DFT results

* crystalline V3AlN4 on amorphous Al2O3, with 4.5 O/nm² at the interface: r2SCAN with HSE06 band edges (remark: a learned potential made the glass; doubtful) p-type Schottky barrier height 2.836 eV